Simulation summary

Task: estimate the RPBE//rev-vdW-DF2 result for the reaction Rh(C2H4)2(acac)* → Rh(C2H4)(acac)* + C2H4* on Rh(211) precovered with 11.2 H per nm² (1.78 nm² cell, acac: acetylacetonate) (remark: DFT didn't follow the whole path).
Answer: ETS relative to the gas-phase reactant 0.94 eV

Q: What does RPBE//rev-vdW-DF2 give for splitting of SiH(CH3)3* into SiH(CH3)2* and CH3* on the (110) face of molybdenum with preadsorbed silicon at 10.7 × 10¹⁴ cm⁻² (A = 1.12 nm²)?
A: The ETS relative to the gas-phase reactant is 1.79 eV.

Q: What does optB88-vdW//rev-vdW-DF2 give for CH3OH* → CH3O* + H* on Ir(111) at a MeCp precoverage of 1.9 nm⁻² (A = 1.61 nm²) (remark: the same calculation in rev-vdW-DF2 missed its lab check on clean surfaces' barriers; any barrier to entering the layer is left out)?
A: The ETS relative to the gas-phase reactant is 0.05 eV.

Task: estimate the r²SCAN+rVV10//rev-vdW-DF2 result for the reaction Ru(PhEt)(chd)* → Ru(cyclo[CH2CHCHCHCHCH])(PhEt)* + H* on Ru(10-15) precovered with 1.2 PhEt per nm² (1.69 nm² cell, PhEt: ethylbenzene, chd: 1,3-cyclohexadiene) (remark: the same calculation in rev-vdW-DF2 missed its lab check on clean surfaces' barriers).
Answer: ETS relative to the gas-phase reactant -5.49 eV and change in apparent activation energy relative to the clean surface, both measured from the gas phase 0.42 eV